PdIn5 in Pmma
functional: DFT-r2SCAN
energy above hull: 39 meV/atom

BaSrIr in P2_1/m
functional: r2SCAN+rVV10
energy above hull: 36 meV/atom
cohesive energy: 4.12 eV/atom
states at Fermi level: 0.65 per eV per atom
unenhanced Sommerfeld coefficient: 4.56 mJ/(mol K²)
density: 5.80 g/cm³

In5GaSn in Imma
functional: DFT-r2SCAN
energy above hull: 94 meV/atom

weberite Na2CuFeF7 in C2/c
functional: r2SCAN+U
energy above hull: 6 meV/atom

Cs2Pd2NpTe4 in C2/m
functional: r2SCAN+rVV10
energy above hull: 76 meV/atom

K2CoP4O12 in Cc
functional: r2SCAN+U
energy above hull: 5 meV/atom

In5Ga7 in P1
functional: DFT-r2SCAN
energy above hull: 64 meV/atom

AcTcO4Br in C2/m
functional: DFT-r2SCAN
energy above hull: 22 meV/atom

Cr2FeNi in Cmm2
functional: DFT-r2SCAN
energy above hull: 155 meV/atom
cohesive energy: 3.97 eV/atom
states at Fermi level: 0.77 per eV per atom
unenhanced Sommerfeld coefficient: 7.32 mJ/(mol K²)
density: 7.51 g/cm³

K4Pa3NpN8 in R-3m
functional: DFT-r2SCAN
energy above hull: 21 meV/atom

CrWMoO6 in P-31c
functional: r2SCAN+U
energy above hull: 20 meV/atom

Tl2MnSiS4 in P-1
functional: r2SCAN+rVV10
energy above hull: 25 meV/atom
cohesive energy: 3.93 eV/atom
density: 5.14 g/cm³
formation energy with spin-orbit coupling: -0.730 eV/atom

K2BaNpTe4 in P2/m
functional: r2SCAN+rVV10
energy above hull: 65 meV/atom

Ra2AmTaO6 in R-3
functional: DFT-r2SCAN
energy above hull: 0.0 meV/atom
cohesive energy: 6.22 eV/atom
density: 9.93 g/cm³
formation energy with spin-orbit coupling: -3.218 eV/atom

V3OF11 in P-1
functional: r2SCAN+U+rVV10
energy above hull: 13 meV/atom

In15Bi in P-6m2
functional: DFT-r2SCAN
energy above hull: 55 meV/atom